Calculated properties

formula & space group & case & method & result \\
\hline
WSe2 & - & sheet, +1.5% uniaxial strain in its plane, at right angles to a shortest lattice vector & PET-OMAD-S (machine-learned potential) & E(ε) − E(0) 2.562 meV/atom; uniaxial stress (tension positive) 1.677 N/m \\
Li2TaNbO6 & Amm2 & +1.5% biaxial strain in the (100) plane & PET-OMAD-S (machine-learned potential) & E(ε) − E(0) 2.023 meV/atom; mean biaxial stress (tension positive) 1.542 GPa \\